Calculated properties

r2SCAN+rVV10 gives Hf4TaNb3O18 (P1) (no spin) a mass per unit volume of 9.18 g cm⁻³ and a cohesive energy of 7.49 eV atom⁻¹.

DFT-r2SCAN gives ZnCo2Se4 (P-3m1) a mass per unit volume of 5.87 g cm⁻³, a ΔE vs. competing phases of 152 meV per atom, a cohesive energy of 3.34 eV atom⁻¹ and a Fermi-level density of states of 0.37 per eV per atom.

DFT-r2SCAN predicts that TlF3 (I4/mcm) has a mass per unit volume of 5.81 g cm⁻³ and a cohesive energy of 3.13 eV atom⁻¹. When TlF3 (orthorhombic, Pnma) is measured, the density is 8.65 g/cm³.

r2SCAN+U predicts that Pb8BeMn8O11(BO3)7 (P1) has a mass per unit volume of 6.47 g cm⁻³ and a ΔE vs. competing phases of 12 meV per atom.

r2SCAN+rVV10 predicts that Ag₂BiSe₄Y (P3m1) has a mass per unit volume of 6.47 g cm⁻³, a ΔE vs. competing phases of 35 meV per atom and a cohesive energy of 3.85 eV atom⁻¹.

r2SCAN+rVV10 predicts that F₃Lu (R3̄c) has a mass per unit volume of 5.95 g cm⁻³, a ΔE vs. competing phases of 143 meV per atom and a cohesive energy of 6.08 eV atom⁻¹. In experiments on F3Lu (Pnma), the density is 8.29 g/cm³ (293 K).

DFT-r2SCAN gives MnMo (Pm3̄m) a mass per unit volume of 8.82 g cm⁻³, a ΔE vs. competing phases of 226 meV per atom, a cohesive energy of 4.20 eV atom⁻¹ and a Fermi-level density of states of 1.09 per eV per atom.

DFT-r2SCAN predicts that LuSCl (Pmmn) has a mass per unit volume of 5.09 g cm⁻³, a ΔE vs. competing phases of -10 meV per atom and a cohesive energy of 5.30 eV atom⁻¹.

r2SCAN+U gives Rb2MnCl2F4 (I4/mmm) a mass per unit volume of 3.44 g cm⁻³ and a ΔE vs. competing phases of 23 meV per atom.

DFT-r2SCAN gives LiTiO2 (C2) a mass per unit volume of 4.11 g cm⁻³, a cohesive energy of 5.84 eV atom⁻¹ and a Fermi-level density of states of 0.189 per eV per atom. Experimentally, LiTiO2 (Fm-3m) has a density of 3.8 g/cm³ (powder, cubic, disordered Li and Ti).

DFT-r2SCAN gives BiLi₅S₄ (R3̄m) a mass per unit volume of 3.35 g cm⁻³, a ΔE vs. competing phases of 18 meV per atom and a cohesive energy of 3.43 eV atom⁻¹.

r2SCAN+U predicts that VO2 (Cm) has a mass per unit volume of 4.70 g cm⁻³ and a ΔE vs. competing phases of 50 meV per atom. Experimentally, VO2 (P21/c) has a density of 4.65 g/cm³.

DFT-r2SCAN predicts that CsCl-type InY has a mass per unit volume of 6.39 g cm⁻³, a ΔE vs. competing phases of 18 meV per atom, a cohesive energy of 3.86 eV atom⁻¹ and a Fermi-level density of states of 0.46 per eV per atom.

DFT-r2SCAN predicts that YAgSb2 (P4/nmm) has a mass per unit volume of 7.43 g cm⁻³, a ΔE vs. competing phases of -5 meV per atom, a cohesive energy of 3.72 eV atom⁻¹ and a Fermi-level density of states of 0.27 per eV per atom.

r2SCAN+rVV10 predicts that BeF₅Sb (P1̄) has a mass per unit volume of 4.06 g cm⁻³, a ΔE vs. competing phases of 36 meV per atom and a cohesive energy of 4.50 eV atom⁻¹.

DFT-PBE predicts that CrF₆Nb (I4/mmm) has a mass per unit volume of 3.02 g cm⁻³, a ΔE vs. competing phases of 76 meV per atom and a cohesive energy of 4.96 eV atom⁻¹.

DFT-r2SCAN predicts that Hg₇K₂ (P3̄m1) has a mass per unit volume of 9.30 g cm⁻³, a ΔE vs. competing phases of -13 meV per atom, a cohesive energy of 0.80 eV atom⁻¹ and a Fermi-level density of states of 0.32 per eV per atom.

DFT-r2SCAN gives C₂Mn₃N₄O (P3̄m1) a mass per unit volume of 3.90 g cm⁻³, a ΔE vs. competing phases of 31 meV per atom and a cohesive energy of 5.30 eV atom⁻¹.

DFT-r2SCAN gives NbCrGe (P-62m) (no spin) a mass per unit volume of 8.26 g cm⁻³, a cohesive energy of 4.82 eV atom⁻¹ and a Fermi-level density of states of 0.541 per eV per atom.

DFT-r2SCAN predicts that F₆PdRh (R3̄) has a mass per unit volume of 5.49 g cm⁻³, a ΔE vs. competing phases of 14 meV per atom and a cohesive energy of 3.48 eV atom⁻¹.

DFT-PBE predicts that Li₅N₃Si (C2/m) has a mass per unit volume of 2.14 g cm⁻³ and a cohesive energy of 3.93 eV atom⁻¹. Experiment gives Li5N3Si (cubic, Ia-3) a density of 2.21 g/cm³ (X-ray).

DFT-r2SCAN gives LaNiAs (P-6m2) a mass per unit volume of 7.33 g cm⁻³, a ΔE vs. competing phases of 62 meV per atom, a cohesive energy of 4.98 eV atom⁻¹ and a Fermi-level density of states of 0.44 per eV per atom.

DFT-r2SCAN gives HNiO₂ (Pmn2₁) a mass per unit volume of 5.25 g cm⁻³ and a cohesive energy of 4.24 eV atom⁻¹. In experiments on HNiO2 (β), the density is 4.68 g/cm³.

DFT-r2SCAN gives Li₃S₄V (P4̄3m) a mass per unit volume of 1.59 g cm⁻³, a ΔE vs. competing phases of -6 meV per atom and a cohesive energy of 3.91 eV atom⁻¹.